| formula | symmetry | system | functional | remark | relative energy E_rel vs. the CuPt-type polymorph [meV per atom] |
|---|---|---|---|---|---|
| CsCl-type CuTi | - | input structure in space group P4/mmm | EAM (force field) | - | -74.54 |
| RuRh | P-6m2 | - | MACE-MPA-0 (machine-learned potential) | - | -41.56 |
| CuPt | P4/mmm | - | EAM (force field) | - | -3.70 |
| CuNi | Pm-3m | - | DFT (LDA) | doubtful: it includes the strain energy of another functional's geometry | 80.08 |
| PdFe | Pm-3m | - | revPBE | not the ground state; doubtful: it includes the strain energy of another functional's geometry | 37.55 |
| AuPt | Pm-3m | - | DFT (r2SCAN) | doubtful | 96.82 |
| AlMg | P-6m2 | - | DFT (LDA) | doubtful: it includes the strain energy of another functional's geometry | 14.85 |
| AgAu | Pm-3m | - | DFT-PBEsol | doubtful: it includes the strain energy of another functional's geometry | 40.33 |
| CsCl-type FeCo | - | - | PET-OMat-S (machine-learned potential) | - | -116.2 |
| L10 PtNi | - | - | MEAM (force field) | - | -62.18 |